Computed values

HoHfB4 (space group No. 191) by r2SCAN -> shear modulus 213 GPa, Young's modulus 480 GPa